Calculated properties

crystal, space group, case, functional, result
GaAlBN3, P3m1, at 2.5 GPa, GGA-PBEsol, volume per atom 9.2 Å³ per atom
PdAg, P-6m2, -, revPBE, DOS at the Fermi level 0.533 states/eV per atom; Fermi velocity averaged over the Fermi surface 5.835 10⁵ m/s